Rb4AsBr3 (P2_1) was studied in r²SCAN+rVV10, where its bulk elastic modulus equals 15 GPa.
Within r2SCAN, Fe2Co(21-32) (P-3m1) is found to have an E_surf of 2.87 J m-2.
MgZr4Pt4Au2Pb4Sn (I-4) was studied in r²SCAN+rVV10, where its V/N equals 21.7 A^3/atom.
Within PBEsol, YCoAl (Pnma) is found to have a bulk elastic modulus of 105 GPa.
Within r²SCAN+rVV10, Y3BiS6 (C2/m) is found to have a V/N of 26.0 A^3/atom.
Mg2SnSe4 (Imma) was studied in r²SCAN+rVV10, where its ΔEf equals -0.99 eV/atom.
Within r2SCAN, V4CoNi3Cu4 (P2/m) is found to have an E_compound − E_competing phases of 57 meV per atom and a N(EF) of 0.68 per eV per atom.
CsSc13Hf6S32 (P2/m) was studied in r²SCAN+rVV10, where its calculated direct gap Eg^dir equals 1.70 eV.
KZr2O2N (P63mc) was studied in PBEsol, where its magnetization M equals 0.00 μ_B/atom.
Within rev-vdW-DF2, Ge2TeI2 (R-3m) is found to have a calculated density of 5.43 g/cm^3 and an E_compound − E_competing phases of 23 meV per atom.
Within r²SCAN+U, WSiO4 (Cmcm) is found to have a magnetization M of 0.00 μ_B/atom.
LuNiB4 (I4/mmm) was studied in r2SCAN, where its G equals 138 GPa and its Young's modulus E equals 337 GPa.
selenium dioxide (SeO2) (P4_12_12) was studied in r²SCAN+rVV10, where its ΔEf equals -0.70 eV/atom. When SeO2 (P42/mbc) is measured, the formation enthalpy is -230.1 kJ/mol, or -0.7949 eV/atom (298 K).
Within r2SCAN, the (201) surface of (NH4)3MgZn4Ga2F15 (C2) is found to have an E_surf of 0.39 J m-2.
Within r2SCAN, LiMnSe2(10-11) (P-3m1) is found to have an E_surf of 0.36 J m-2.
Cs4Ge4Ta2O15 (R-3m) was studied in r2SCAN, where its magnetization M equals 0.00 μ_B/atom.
Within r2SCAN, Cu2PdPt2O5 (Cccm) is found to have a magnetization M of 0.00 μ_B/atom.
Within r2SCAN, CaY4Sb4Te (P4/nmm) is found to have a V/N of 30.4 A^3/atom.
Within r2SCAN, Cs2Zn3Te2S2 (Ima2) is found to have a magnetization M of 0.00 μ_B/atom.
Within r²SCAN+rVV10, In2HfO3 (Pnma) is found to have a calculated density of 6.50 g/cm^3, an E_compound − E_competing phases of 281 meV per atom and a cohesion energy of 5.60 eV/atom.
Within scattering in proportion to the density of states in r²SCAN with spin-orbit coupling, HfAl4C4 (P6_3mc) (temperature: 300, doping: 20) is found to have an n-type Seebeck coefficient S (n = 10²⁰ cm⁻³, T = 300 K, scattering rate ∝ DOS) of -189 μV/K and a Seebeck coefficient at 300 K and a hole concentration of 10²⁰ cm⁻³ (scattering rate proportional to the DOS) of 186 μV/K.
Within r2SCAN, the (0001) surface of Hf4Au3AlN2 (P-3m1) (remark: on (0001), O next to Al, H to Au) is found to have an activation barrier Ea for H2O(ads) dissociation calculated with the r2SCAN functional of 0.34 eV, an ETS for H2O dissociation in r2SCAN of -0.39 eV and a r2SCAN energy of H2O fragments coadsorbed on neighboring sites of -1.24 eV.
KSn2I4Br (P21/c) was studied in r2SCAN, where its G equals 5 GPa and its Young's modulus E equals 13 GPa.
Within a fit to the RPA's screening (on r²SCAN's bands), kukharenkoite-(La) (Ba2La(CO3)3F) is found to have an inverse screening length μ of 1.42 Å⁻¹.
The (100) surface of KBaRh3PtBi4 (P-1) was studied in r²SCAN+rVV10, where its WF equals 3.70 eV.
RbYTi2O6 (P4/mmm) was studied in r2SCAN, where its V/N equals 14.9 A^3/atom.
Within r2SCAN, Ti16Ru15Cu (Fm-3m) is found to have a bulk elastic modulus of 223 GPa.
CaSi2O5 (P21/c) (atoms: as cut) was studied in G0W0@r²SCAN, where its calculated G₀W₀ gap equals 8.35 eV.
Within r²SCAN+rVV10, KSbTe2 (R-3m) is found to have a calculated density of 4.93 g/cm^3, an E_compound − E_competing phases of -12 meV per atom and a cohesion energy of 2.79 eV/atom.
P3N3F6 (Pnma) was studied in r²SCAN+rVV10, where its magnetization M equals 0.00 μ_B/atom.
Within r2SCAN, CsSc2Zr14Ga4Si10Sb2 (Cmmm) is found to have a G of 61 GPa and a Young's modulus E of 152 GPa.
Within r2SCAN, the (10-13) surface of ScMo3 (P3m1) is found to have an E_surf of 2.41 J m-2.